First-principles data

Task: estimate the PET-OMat-S (machine-learned potential) result for Sc3In2Al2N7 in R-3m.
Answer: K_0 192 GPa

Task: estimate the r²SCAN result for Y3CoZn2 in P4/mmm.
Answer: elastic stiffness constant C13 49.52 GPa, elastic stiffness constant C33 101.3 GPa, elastic stiffness constant C44 48.13 GPa, maximum spin magnetic moment on a single atom 1.510 μ_B, Poisson's ratio from the Hill-averaged bulk and shear moduli 0.259 and polycrystalline longitudinal sound velocity 4.528 km s⁻¹

Task: estimate the evGW0@r2SCAN result for CdZn2HgSTe3 in Amm2.
Answer: computed energy band gap 0.97 eV

Q: What does HSE give for ScGe (scandium monogermanide) in P21/m?
A: The volume is 19.0 A^3/atom.

Q: What does GGA-PBEsol give for B5N2P2As in Imm2?
A: The polycrystalline longitudinal sound velocity is 10.77 km s⁻¹, the polycrystalline shear wave velocity is 6.790 km s⁻¹ and the Debye temperature from elastic wave velocities is 1053 K.

Task: estimate the HSE06+BSE result for LiZnAsO4 in I-4.
Answer: ground-state direct-exciton binding energy 0.985 eV, E_opt (first bright exciton) 4.574 eV and n at 589 nm including e–h interaction 1.758

Q: What does HSE give for Zr2Nb2VN5 in P3m1 (on the lattice of Ta2Nb2VN5)?
A: The computed energy band gap is 0.00 eV.

Task: estimate the r²SCAN result for LaS2 (lanthanum disulphide) in C2/m (in the LaSe2 lattice).
Answer: low-frequency dielectric constant 23.4

Q: What does RS-DDH give for GaAl2P3 in Imm2 (+2% equibiaxial strain in (001))?
A: The computed energy band gap is 1.99 eV.

Task: estimate the rMS-RPBEl result for kesterite Ag2ZnSiSe4.
Answer: computed E_g (direct) 1.131 eV

Task: estimate the PET-OMat-S (machine-learned potential) result for Ti4CN3 in Pmmm.
Answer: G_Hill 173.3 GPa, aggregate Young's modulus Y (VRH) 426.1 GPa, Poisson's ratio from the Hill-averaged bulk and shear moduli 0.230, polycrystalline longitudinal sound velocity 9.722 km s⁻¹, polycrystalline shear wave velocity 5.760 km s⁻¹ and Debye temperature from elastic wave velocities 888.9 K

Q: What does DFT-LDA give for Al2CTe in I-42d?
A: The volume is 18.0 A^3/atom.